α-Al2O3 in R-3c, C on O's site next to Ge on Al's site, charge 0, spin 1/2, about C1 symmetry, nucleus: Al with 5 O at 1.88 to 2.03 Å and 1 C at 1.91 Å, 1.91 Å from the atom with the most spin by r²SCAN on HSE06 geometries -> quadrupole coupling eQVzz/h of ²⁷Al -13.1 MHz, net spin on the atom (in its Voronoi cell) 0.007 electrons
AlN, Si atom occupying an Al lattice site complexed with a Hf atom occupying an Al lattice site, charge -1, spin 1/2, about Cs symmetry, nucleus: Al with 4 N at 1.88 to 1.90 Å, 5.5 Å from the atom with the most spin, mean of 2 alike by HSE -> quadrupole coupling eQVzz/h of ²⁷Al 2.37 MHz, field-gradient asymmetry η 0.25, net spin on the atom (in its Voronoi cell) 0.003 electrons, net s spin on the atom (in its PAW sphere) 0.001 electrons, net p spin on the atom (in its PAW sphere) 0.001 electrons, net d spin on the atom (in its PAW sphere) 0.001 electrons